Calculated properties

- tetragonal CoFe$_2$Pd$_5$ in P4/mmm, (100) in-plane biaxial strain of -1.5%: BLYP electronic DOS in a window of about ±0.2 eV centered on the Fermi energy 0.683 states/eV per atom, near-E$_F$ spin polarization -61.43 %, largest on-site spin moment 3.138 μB
- Ge2Au2Te5 in P-3m1, on the lattice of Ge2Ga2Te5: LAK (remark: doubtful) electronic DOS in a window of about ±0.2 eV centered on the Fermi energy 0.431 states/eV per atom
- trigonal ordered W$_{0.5}$Mo$_{0.5}$N in P$\bar{3}$m1: PBEsol electronic DOS in a window of about ±0.2 eV centered on the Fermi energy 0.453 states/eV per atom, mean Fermi velocity ⟨v$_F$⟩ 7.236 10⁵ m/s
- L12 Pd$_3$Y in Pm$\bar{3}$m: LDA electronic DOS in a window of about ±0.2 eV centered on the Fermi energy 0.513 states/eV per atom, mean Fermi velocity ⟨v$_F$⟩ 4.311 10⁵ m/s
- tetragonal Al$_6$CuPt$_2$ in I4/mmm: revPBE electronic DOS in a window of about ±0.2 eV centered on the Fermi energy 0.366 states/eV per atom
- rhombohedral Fe$_2$LaO$_6$Sb in R32: SCAN electronic DOS in a window of about ±0.2 eV centered on the Fermi energy 0.334 states/eV per atom, near-E$_F$ spin polarization -34.28 %, largest on-site spin moment 3.832 μB
- monoclinic CNNbW in Pm: r2SCAN electronic DOS in a window of about ±0.2 eV centered on the Fermi energy 0.473 states/eV per atom
- cubic perovskite CaMoO3 in Pm-3m, at 12 GPa: PW91 electronic DOS in a window of about ±0.2 eV centered on the Fermi energy 0.339 states/eV per atom
- tetragonal BiBr$_6$Cs$_2$Cu in P4/mmm: revPBE (remark: doubtful) electronic DOS in a window of about ±0.2 eV centered on the Fermi energy 0.178 states/eV per atom
- hexagonal In$_2$NP in P$\bar{6}$m2: SCAN (remark: doubtful) electronic DOS in a window of about ±0.2 eV centered on the Fermi energy 0.138 states/eV per atom
- tetragonal Ni$_6$PdPt in P4/mmm: LDA electronic DOS in a window of about ±0.2 eV centered on the Fermi energy 1.699 states/eV per atom, near-E$_F$ spin polarization -62.00 %, largest on-site spin moment 0.731 μB
- tetragonal FeMnNi$_3$Pd$_3$ in P$\bar{4}$m2, (001) in-plane biaxial strain of +0.5%: PBEsol electronic DOS in a window of about ±0.2 eV centered on the Fermi energy 0.685 states/eV per atom, near-E$_F$ spin polarization -39.95 %, largest on-site spin moment 3.688 μB, energy relative to the unstrained structure 0.413 meV atom⁻¹, direction-averaged in-plane stress σ$_{ip}$ (positive for tension) 1.180 GPa
- delafossite AlAuO$_2$ in R$\bar{3}$m, at a pressure of 3 GPa: r2SCAN (remark: doubtful) electronic DOS in a window of about ±0.2 eV centered on the Fermi energy 0.026 states/eV per atom
- tetragonal CGe$_2$Si in P$\bar{4}$m2, under biaxial strain of +2% in the (001) plane, other dimensions fixed: PBEsol electronic DOS in a window of about ±0.2 eV centered on the Fermi energy 0.073 states/eV per atom, energy relative to the unstrained structure 9.318 meV atom⁻¹, direction-averaged in-plane stress σ$_{ip}$ (positive for tension) 4.678 GPa
- monoclinic MoSi$_6$W$_2$ in C2/m, (001) in-plane biaxial strain of -3%: PBE electronic DOS in a window of about ±0.2 eV centered on the Fermi energy 0.100 states/eV per atom, energy relative to the unstrained structure 41.95 meV atom⁻¹, direction-averaged in-plane stress σ$_{ip}$ (positive for tension) -17.14 GPa
- rhombohedral BiO$_6$RuSc$_2$ in R3: LAK electronic DOS in a window of about ±0.2 eV centered on the Fermi energy 0.433 states/eV per atom, near-E$_F$ spin polarization -100 %, largest on-site spin moment 0.817 μB